First-principles data

Q: What does DFT (LDA) give for anatase TiO2 with 3 Ga for Ti and 1 interstitial Ga in 12 formula units (lowest arrangement found, stress-free, space group P1) (remark: not checked against measurements)?
A: The calculated Eg is 2.40 eV.

Task: estimate the r²SCAN+rVV10 result for the 180° domain wall on (10-10) in wurtzite AlN (the zigzag inversion boundary IDB*, at +3% biaxial strain across the polar axis) (remark: not checked against measurements; small changes of the gap are unreliable).
Answer: calculated Eg (of a single domain, on the supercell's k-mesh) 4.26 eV, calculated Eg (with the walls, on the supercell's k-mesh) 4.16 eV, valence band maximum referenced to the monodomain VBM 0.07 eV and conduction band minimum relative to that of a single domain -0.03 eV

Task: estimate the DFT-HSE06 result for wurtzite-structure Ga0.75Sc0.25N with 4.17% of its cation sites occupied by Lu (fully relaxed, single Ga34Sc12Lu2N48 SQS) (remark: this method missed its lab check).
Answer: calculated Eg (counting any defect levels) 3.61 eV

Q: What does DFT-PBEsol give for P21/c ZrO2 with 6.25% of the cations replaced by La, charge-balanced by O vacancies at 1.56% site concentration (lattice-matched to the polar phase's (111) plane under 0% biaxial strain, own minimum-energy orientation, cation disorder from a single Zr30La2O63 SQS) (remark: not checked against measurements)?
A: The calculated Eg (counting any defect levels) is 3.41 eV.